Calculated properties

hollandite-type manganese dioxide
functional: r2SCAN+U
formation enthalpy: -1.8 eV per atom
experimental value: MnO2 (TiO2 type): formation enthalpy = -520 kJ/mol, or -1.8 eV/atom